Calculated properties

Formula, Symmetry, System, measured, Method, Remark, Result
VNb3, Cmcm, uniaxially strained by -3% along [001], -, r²SCAN, -, average DOS within approximately ±0.2 eV of the Fermi level 1.482 states/eV per atom; total energy per atom referenced to zero strain 6.873 meV/atom; tension-positive uniaxial stress -3.950 GPa
HgAg2GeSe3Te, Cm, -, -, PET-OMat-S (machine-learned potential), -, shear modulus (VRH average) 13.62 GPa; polycrystalline Young's modulus (Hill) 36.81 GPa; Poisson's ratio (Voigt–Reuss–Hill average) 0.351; polycrystalline longitudinal elastic wave velocity v_l 3.113 km/s; shear sound speed (polycrystalline) 1.490 km/s; θ_D from elastic constants 162.6 K
BAlPSb, P-4m2, -, -, DFT-LDA, -, average DOS within approximately ±0.2 eV of the Fermi level 0.144 states/eV per atom
In2B4PSb5, P3m1, -, -, r²SCAN, -, density 5.691 g/cc; average nearest-neighbor distance 2.303 Å; cell parameter a 3.481 Å; unit-cell parameter c 25.37 Å; ⟨d⟩ from the B site to its 4 NNs 2.198 Å
cubic titanium carbide, -, -, "formation enthalpy -44.1 kcal/mol (298 K, composition TiC0.996, corrected with newer TiO2 formation heat, combustion calorimetry)", BLYP, -, formation enthalpy -1.02 eV atom⁻¹
C7H4Br2O, P2_1/m, "(010) biaxial strain, ε = +3%", -, DFT-LDA, -, calculated band gap 2.03 eV
NbHfCaNaO6, F-43m, -, -, GGA-PBEsol, -, calculated lowest direct band-gap energy E_dir 2.506 eV
NiPt2Fe4Mn, P2/m, "ordered, space group Pmmm", -, GGA-PBEsol, doubtful: it relaxed to a cell whose proportions differ from the given one's by over 8%, calculated band gap 0.00 eV
MgCaSrPAs, Cmc2_1, "(100) in-plane biaxial strain of +3.6%, no out-of-plane cell relaxation", -, mBEEF, -, calculated band gap 1.87 eV
lead metavanadate (PbV2O6), P-31m, lattice parameters set to CaV2O6 values, -, r²SCAN, -, average nearest-neighbor distance 1.918 Å; ⟨d⟩ from the Pb site to its 6 NNs 2.423 Å
ZnCdMgSe3, P6_3mc, -, -, HSE12, -, effective mass of electrons 0.15 m₀
In3B3N4Sb2, Amm2, -, -, r²SCAN+D3(BJ), -, average DOS within approximately ±0.4 eV of the Fermi level 0.147 states/eV per atom
Bi2Te3, P-3m1, +2% biaxial strain in the (0001) plane, unstrained Bi2Te3 (R-3m): hole mass 0.21 m_e (300 K), PBEsol+D3(BJ), -, directionally averaged hole effective mass (harmonic mean) 0.365 m₀
HgCd2S2Te, Imm2, -, -, GGA-PBEsol, -, cell volume per atom 27.9 Å³ per atom
TaTi5, P-62m, uniaxially strained by -2.4% along [0001], -, r²SCAN+SOC, -, calculated band gap 0.00 eV
Ti4S3SeTe4, P3m1, on the lattice of Mo4S3SeTe4, -, rev-vdW-DF2, -, near-E_F spin polarization 2.31 %; max. atomic spin moment m_s 0.136 Bohr magnetons
AuCa2O2I, R-3m, -, -, MACE-MPA-0 (machine-learned potential), -, formation enthalpy -2.03 eV atom⁻¹
Al3Ga2InP6, P3m1, -, -, r²SCAN, -, directionally averaged hole effective mass (harmonic mean) 0.393 m₀; shear modulus (VRH average) 48.69 GPa; polycrystalline Young's modulus (Hill) 122.7 GPa; elastic constant C11 155.3 GPa; elastic constant C12 55.83 GPa
NbRh3B, Pm-3m, -, -, r²SCAN, -, cell volume per atom 13.5 Å³ per atom
IrAg2PbF8, P2/m, -, -, DFT-LDA, doubtful: the smearing may have much effect on the result, max. atomic spin moment m_s 0.000 Bohr magnetons
Ag4Mg5Tl, P4/mmm, -, -, r²SCAN, -, cell volume per atom 19.1 Å³ per atom
HfSrP2O8, P-3m1, -, -, HSE, -, cell volume per atom 14.0 Å³ per atom
AlIn4N3As2, Cm, -, -, DFT-LDA, -, average DOS within approximately ±0.2 eV of the Fermi level 0.083 states/eV per atom
RePd6Au2, C2/m, +0.5% biaxial strain in the (010) plane, -, GGA-PBEsol, -, R at 589 nm 69.25 %; RI at 589 nm 2.828; optical extinction coefficient at a wavelength of 589 nm 4.705; RI at 193 nm 1.127; optical extinction coefficient at a wavelength of 193 nm 1.656
InCoFeZr, F-43m, -, -, PET-OMat-S (machine-learned potential), -, cell volume per atom 15.4 Å³ per atom
CuCsSe, P6_3/mmc, -, -, HSE, -, calculated band gap 1.40 eV
CuFeSr2O4, C2/m, under 3 GPa, -, HSE, -, calculated lowest direct band-gap energy E_dir 2.616 eV; max. atomic spin moment m_s 2.643 Bohr magnetons
Ca5Ga2P4, Cmce, at 6 GPa, -, r²SCAN, -, average DOS within approximately ±0.4 eV of the Fermi level 0.171 states/eV per atom
Ca3Ga2O6, I4/mmm, -2% uniaxial strain along [100], -, HSE, -, calculated band gap 3.30 eV
Nb2AgCo3, R-3m, -, -, GGA-PBEsol, -, formation enthalpy 0.15 eV atom⁻¹
Al3RuHf2, P6_3/mmc, "uniaxial strain ∥ [11-20]: +3.6%, transverse dimensions constant", -, r²SCAN, -, average DOS within approximately ±0.4 eV of the Fermi level 0.691 states/eV per atom; total energy per atom referenced to zero strain 16.14 meV/atom; tension-positive uniaxial stress 8.331 GPa
Sn2Zn4Rh8CdMg, I4/mmm, lattice parameters set to MgCdRh8Zn4Ge2 values, -, r²SCAN, -, average nearest-neighbor distance 2.610 Å; ⟨d⟩ from the Sn site to its 8 NNs 2.616 Å